LaO3 (space group Cmcm, #63) by SG4 => calculated energy gap 0.00 eV
CaAuGa (space group Pnma, #62), +5.4% shear strain between [001] and [100] by hybrid DFT (HSE06) => calculated energy gap 0.00 eV